Computed values

crystal	symmetry	case	theory	surface energy [J/m2]
Rh3Si2(0001) slab	P-3m1, trigonal	5.0 Å thick film	MACE-MPA-0 (machine-learned potential)	1.8
AlIn2P2As(010) slab	Cm, monoclinic	4.1 Å thick film	SevenNet-l3i5+D3(BJ) (machine-learned potential)	0.7